crystal & symmetry & case & functional & result \\
\hline
Hf2SeTe3 & P3m1 & Cl substituting for Se, 1 in 4 & TPSS & density of states within about 0.4 eV of the Fermi energy 0.472 states/eV per atom \\
trigonal S3Sn2Te & P3m1, #156 & As_{Te} center, 1 in 4 & LDA & density of states within about 0.4 eV of the Fermi energy 0.243 states/eV per atom \\
θ-Al2Cu & I4/mcm & Ag substituting for Cu, 1 in 8 & rVV10 & density of states within about 0.4 eV of the Fermi energy 0.346 states/eV per atom \\
tetragonal TiPd2Zn intermetallic & P4/mmm, #123 & Mn_{Ti} center, 25% Mn & AM05 & density of states within about 0.4 eV of the Fermi energy 0.701 states/eV per atom; spin polarization near E_F -2.52 %; total spin moment m_s of the cell 4.565 μB; maximum spin magnetic moment on a single atom 3.833 μB \\
tetragonal copper(II) oxide & P4_2/mmc, #131 & N_{i}⁰ center, 32-atom cell & GGA-PBE & density of states within about 0.4 eV of the Fermi energy 0.499 states/eV per atom \\
W3Mo5N8 & Cm & - & r²SCAN & density of states within about 0.4 eV of the Fermi energy 0.375 states/eV per atom \\
rhombohedral bismuth & - & Pb_{Bi} center, 12.5% Pb & GGA-PBEsol & density of states within about 0.4 eV of the Fermi energy 0.455 states/eV per atom \\
monoclinic tungsten molybdenum silicide WMo3Si8 & C2/m, #12 & - & GGA-PBEsol & density of states within about 0.4 eV of the Fermi energy 0.122 states/eV per atom \\
orthorhombic GeNi4Si3 & Amm2, #38 & - & LDA & density of states within about 0.4 eV of the Fermi energy 0.301 states/eV per atom \\
monoclinic nickel iridium silicide Ni3IrSi4 & Pm, #6 & - & GGA-PBEsol & density of states within about 0.4 eV of the Fermi energy 0.283 states/eV per atom \\
orthorhombic Fe2Pt3Ni3 intermetallic & Pmm2, #25 & - & GGA-PBEsol & density of states within about 0.4 eV of the Fermi energy 0.917 states/eV per atom; spin polarization near E_F -47.97 %; maximum spin magnetic moment on a single atom 3.029 μB \\
trigonal Au2Ag intermetallic & P-3m1, #164 & O_{i}⁰ center, 27-atom cell & LDA & density of states within about 0.4 eV of the Fermi energy 0.312 states/eV per atom \\
orthorhombic Ag3Cu3Sn2 intermetallic & Pmm2, #25 & under -0.75% of biaxial strain in the (100) plane (on the ordered crystal's own axes) & LDA & density of states within about 0.4 eV of the Fermi energy 0.258 states/eV per atom \\
WMoAl10 & P312 & Cd substituting for Al (site 2 of 5), 1 in 30 & GGA-PBE & density of states within about 0.4 eV of the Fermi energy 0.230 states/eV per atom \\
SnSi3Ge4 & R3m & neutral Si-on-Sn antisite, 32-atom cell & GGA-PBE & density of states within about 0.4 eV of the Fermi energy 0.060 states/eV per atom \\
rhombohedral AgLi5AlSn intermetallic & R3m, #160 & Mg_{Ag} center, 1 in 4 & GGA-PBE & density of states within about 0.4 eV of the Fermi energy 0.324 states/eV per atom \\